{"formula": "MgNi5Sn", "sg": "P4/mmm", "case": "on the lattice of MgPd5Sn", "xc": "r2SCAN meta-GGA", "magnetization M [Bohr magnetons per atom]": 0.22}
{"formula": "SrCaSe4", "sg": "Cmmm", "xc": "HSE06 hybrid DFT", "calculated Eg [eV]": 0.00}
{"formula": "NbVRu3Si2", "sg": "R3m", "xc": "r2SCAN meta-GGA", "atomic volume [Å^3/atom]": 14.6}
{"formula": "CaAu3Ni2", "sg": "P6/mmm", "xc": "r2SCAN meta-GGA", "degree of spin polarisation around EF [%]": -43.91, "shear modulus (VRH average) [GPa]": 50.64, "E_Hill [GPa]": 133.8, "elastic stiffness coefficient c11 [GPa]": 176.9, "elastic stiffness coefficient c12 [GPa]": 91.08, "elastic stiffness coefficient c13 [GPa]": 92.35}
{"formula": "LaCu3Al2", "sg": "P6/mmm", "xc": "HSE06 hybrid DFT", "remark": "doubtful", "density of states within about 0.2 eV of the Fermi energy [states/eV per atom]": 0.458}
{"formula": "FePd3B4", "sg": "Pmm2", "case": "spins up-up-down", "xc": "GGA-PBEsol", "avg. NN distance rNN [angstrom]": 2.020}
{"formula": "Mg2HgZnSeTe3", "sg": "P1", "xc": "PET-OMat-S (machine-learned potential)", "atomic volume [Å^3/atom]": 32.0}
{"formula": "NbWCN", "sg": "P3m1", "case": "at 6 GPa", "xc": "WC", "density of states within about 0.2 eV of the Fermi energy [states/eV per atom]": 0.446}
{"formula": "Pb4MgSe4Te", "sg": "R3m", "xc": "GFN1-xTB (tight binding)", "remark": "without LO-TO splitting", "highest Γ-point phonon frequency [cm^-1]": 229}
{"formula": "TaNi6Ge", "sg": "P4/mmm", "xc": "r2SCAN meta-GGA", "E_f [eV per atom]": -0.29}
{"formula": "Sn2Ge2C3", "sg": "R3m", "xc": "GGA-PBEsol", "atomic volume [Å^3/atom]": 16.0}
{"formula": "Zr2Fe2GeSb", "sg": "I-42d", "case": "spins alternating (001) planes", "xc": "r2SCAN meta-GGA", "unit cell dimension a [angstrom]": 6.109, "lattice parameter c [angstrom]": 12.16, "ρ [g/cm³]": 7.152, "avg. NN distance rNN [angstrom]": 2.607}
{"formula": "NbAlN", "sg": "P4/nmm", "xc": "r2SCAN meta-GGA", "remark": "doubtful: the cell is unstable against strain in DFT", "shear modulus (VRH average) [GPa]": 106.9, "E_Hill [GPa]": 270.3, "elastic stiffness coefficient c11 [GPa]": 349.8, "elastic stiffness coefficient c12 [GPa]": 212.4, "elastic stiffness coefficient c13 [GPa]": 136.8, "elastic stiffness coefficient c33 [GPa]": 190.9}
{"formula": "Zr2Ru3NiSi2Ge", "sg": "Amm2", "xc": "BEEF-vdW", "calculated Eg [eV]": 0.00}
{"formula": "WMoIrCu", "sg": "Pmm2", "case": "+2% uniaxial strain along [010]", "xc": "r2SCAN meta-GGA", "distance from molybdenum to the furthest atom in its first coordination sphere [angstrom]": 2.818, "mean ε_trans [%]": -0.512}
{"formula": "Ir5Co", "sg": "C2/m", "case": "spins 120° spiral", "xc": "rev-vdW-DF2", "density of states within about 0.4 eV of the Fermi energy [states/eV per atom]": 1.245, "highest spin magnetic moment among all atomic sites [μ_B]": 0.127, "total energy relative to the calculation initialised with parallel magnetic moments [meV per Co atom]": 25.14}
{"formula": "GaAl3P2Sb2", "sg": "Amm2", "case": "-1% uniaxial strain along [001]", "xc": "GGA-PBEsol", "electron effective mass m* [m0]": 0.13}
{"formula": "IrCu3Al3", "sg": "R3m", "xc": "PET-MAD-S 1.6 (machine-learned potential)", "shear modulus (VRH average) [GPa]": 66.19, "E_Hill [GPa]": 169.8, "elastic stiffness coefficient c11 [GPa]": 213.4, "elastic stiffness coefficient c12 [GPa]": 80.19, "elastic stiffness coefficient c13 [GPa]": 82.57, "elastic stiffness coefficient c33 [GPa]": 258.9}
{"formula": "TiSn2Pt2S10", "sg": "P3m1", "case": "on the lattice of TiSn2Pt2Se10", "xc": "HSE06 hybrid DFT", "calculated Eg [eV]": 0.81}
{"formula": "YPt2Ge2", "sg": "P4/nmm", "case": "at 9 GPa", "xc": "r2SCAN meta-GGA", "atomic volume [Å^3/atom]": 17.3}
{"formula": "Cs2InH5", "sg": "P4/mmm", "case": "+2% uniaxial strain along [110]", "xc": "GGA-PBEsol", "calculated Eg [eV]": 1.50}
{"formula": "IrSi4O10", "sg": "P4/ncc", "xc": "PET-OMat-S+D3(BJ) (machine-learned potential)", "atomic volume [Å^3/atom]": 14.4}
{"formula": "Ga2BN3", "sg": "Imm2", "case": "at 2.5 GPa", "xc": "evGW@r2SCAN", "calculated Eg [eV]": 4.41}
{"formula": "C6HBr2N3O6", "sg": "C2", "xc": "HSE06+D3", "calculated direct gap Eg,dir [eV]": 3.730}
{"formula": "CBr4", "sg": "I-42m", "xc": "r2SCAN+D3(BJ)", "remark": "doubtful", "hole eff. mass (directional harmonic avg.) [m0]": 1.592}
{"formula": "Kr", "sg": "Fm-3m", "case": "at 4.5 GPa", "xc": "rVV10", "calculated direct gap Eg,dir [eV]": 7.175, "measured": "Kr (solid, Fm-3m) at ambient pressure: band gap = 11.7 eV (20 K, optical absorption)"}
{"formula": "TlVBr6", "sg": "F-43m", "xc": "r2SCAN meta-GGA", "calculated direct gap Eg,dir [eV]": 0.402}
{"formula": "CdZn5STe3Se2", "sg": "Pm", "case": "on the lattice of MgZn5STe3Se2", "xc": "r2SCAN meta-GGA", "electron effective mass m* [m0]": 0.13}
{"formula": "Sr2AgBi", "sg": "P4/mmm", "case": "started as P4/mmm (form 2)", "xc": "r2SCAN meta-GGA", "E_f [eV per atom]": -0.67}
{"formula": "AgNa2Cl3", "sg": "P-3m1", "xc": "HSE06 hybrid DFT", "E_f [eV per atom]": -1.47}
{"formula": "Rb2TlCl5", "sg": "I4mm", "case": "on the lattice of Cs2TlCl5", "xc": "GGA-PBEsol", "calculated direct gap Eg,dir [eV]": 2.396}
{"formula": "TiV2Cu", "sg": "P4mm", "xc": "DFT-LDA", "density of states within about 0.2 eV of the Fermi energy [states/eV per atom]": 1.160, "mean carrier speed at the Fermi energy [10⁵ m/s]": 2.468}